DFT results

1. CoNi2Al3 [P2/m]: PET-OMat-S (machine-learned potential) bulk modulus 160 GPa